rev-vdW-DF2 gives the surface reaction CH3C(C)C(CC)CHCHCC_ads → CH3C(C)C(C)CHCHCC_ads + C_ads over Ru(0001) a C-C distance in the transition state (breaking bond) of 1.97 Å, a magnitude of the transition state's imaginary frequency (rigid slab) of 378 cm-1, a net Bader charge on the adsorbate in the transition state of -1.70 e and a zero-point correction to the forward barrier of 0.00 eV.